Compound  System  Theory  Remark  Average bond length of OH bonded to 3 cations on the surface with the lower vacuum level [angstrom]  Mean QTAIM charge of OH bonded to 3 cations at the surface with the lower vacuum energy level [e]  ⟨d(H$_{2}$O–cation)⟩ for H$_{2}$O bound to 1 cation (lower-vacuum-level surface) [angstrom]  Average Bader charge q(H$_{2}$O) at sites with 1 nearest-neighbour cation on the face of lower vacuum level [e]
slab model of the tetragonal Hf$_{0.5}$Zr$_{0.5}$O$_{2}$ (112) surface (P42/nmc, free-standing, 8 cation layers)  3.6 x 3.6 x 5.2 Å reference cell for hkl, interleaved Hf and Zr planes, top and bottom surfaces each with 3 HCl adsorbed per 37 Å² cell  r²SCAN+rVV10  not checked against measurements; it may have no barrier to the lower form; sensitive to the arrangement of H; only metastable  2.26  -0.70  2.22  -0.01